DFT results

Compound, Space group, Case, Method, Result
hexagonal Zr10Ga3Sb3, P-62m, -, GGA-PBEsol, DOS near E_F (about ±0.4 eV) 0.618 states/eV per atom
tetragonal BaCuS2, P4/mmm, -, HSE, DOS near E_F (about ±0.4 eV) 0.263 states/eV per atom; Voigt–Reuss–Hill shear modulus 26.18 GPa; Hill-averaged Young's modulus 67.82 GPa; C11 115.3 GPa; C12 53.64 GPa; C13 22.34 GPa
Nb4GaC2P, P-6m2, "Li substituting for Ga, 1 in 4", r²SCAN, DOS near E_F (about ±0.4 eV) 0.346 states/eV per atom
triclinic Co7Al12, P-1, "Ge on the Al site (GeAl) (site 4 of 6), on 1 of 24 sublattice sites", rev-vdW-DF2, DOS near E_F (about ±0.4 eV) 0.550 states/eV per atom
ZrNi4P2, P42/mnm, "neutral Ni-on-P antisite, 28-atom cell", HSEsol, DOS near E_F (about ±0.4 eV) 0.524 states/eV per atom
Ga2Al3N3P2, R3m, "S substituting for P (next to 1 Al and 3 Ga), 1 in 8", r2SCAN+SOC, DOS near E_F (about ±0.4 eV) 0.077 states/eV per atom
In2S2Se, C2/c, -, GGA-PBEsol, DOS near E_F (about ±0.4 eV) 0.265 states/eV per atom
triclinic NiCu7Zn4, P-1, -, r²SCAN, DOS near E_F (about ±0.4 eV) 0.321 states/eV per atom